DFT results

Task: estimate the r2SCAN meta-GGA result for the Ru_Cu + H_i defect complex in Cu (Fm-3m) (108-site supercell, 1.73 Å apart, sharing 4 host neighbours, H beside 5 Cu).
Answer: change in total relaxation volume on association of the two defects 0.4 Å^3, max. displacement of a matrix atom 0.08 angstrom, Ru Bader charge -0.22 e, shortest Ru-Cu interatomic distance 2.54 angstrom, off-centre shift of ruthenium relative to its lattice site 0.03 angstrom and H Bader charge -0.25 e

Q: What does r2SCAN meta-GGA give for the Si_Al–F_Al pair (with F off-center) in Al (Fm-3m) (108-site supercell, 3.27 Å apart, on lattice sites 3.99 Å apart, sharing 2 host neighbours, F beside 3 Al)?
A: The change in total relaxation volume on association of the two defects is 0.1 Å^3, the max. displacement of a matrix atom is 0.18 angstrom, the Si Bader charge is -1.63 e, the shortest Si-Al interatomic distance is 2.75 angstrom, the off-centre shift of silicon relative to its lattice site is 0.03 angstrom and the F Bader charge is -1.04 e.

Q: What does r2SCAN meta-GGA give for the complex formed by two interstitial nitrogen atoms in Ir (Fm-3m) (108-site supercell, 2.21 Å apart, sharing 2 host neighbours, each N beside 4 Ir)?
A: The change in total relaxation volume on association of the two defects is -0.2 Å^3, the max. displacement of a matrix atom is 0.29 angstrom, the N Bader charge is -0.83 e and the shortest N-Ir interatomic distance is 1.88 angstrom.

Q: What does r2SCAN meta-GGA give for the complex formed by two interstitial nitrogen atoms in Al2 Cu1 (I4/mcm) (θ phase structure, 96-site supercell, 4.94 Å apart, sharing no host neighbours, each N beside 4 Al)?
A: The change in total relaxation volume on association of the two defects is 0.5 Å^3, the max. displacement of a matrix atom is 0.22 angstrom, the shorter of the 2 distinct N–Al nearest-neighbour distances is 1.87 angstrom and the distance from nitrogen to the closest aluminum atom (greater of 2 distinct values) is 1.89 angstrom.